Q: What does GGA-PBEsol give for CoAgCuAl$_{5}$ (P3m1, no. 156)?
A: The heat of formation is -0.18 eV atom⁻¹.